Calculated properties

* 7.6×10²⁰ cm⁻³ Zn-doped SiC (polytype 3C, F-43m, C-site dopant fraction 1.56%), periodic array of neutral dopants, at the undoped r2SCAN lattice, no spin-orbit coupling: TASK on r²SCAN geometries (remark: not checked against measurements) calculated band center of the minority-spin Zn p states within the gap relative to E_VBM 1.96 eV, calculated bottom of the minority-spin Zn p level in the gap above the valence band edge 1.71 eV, calculated highest energy of the minority-spin Zn p-like gap state above the top of the valence band 2.23 eV, occupation of the Zn p level in the gap, minority spin 53 %, on-site Zn contribution to the minority-channel Zn p state in the forbidden gap 29 %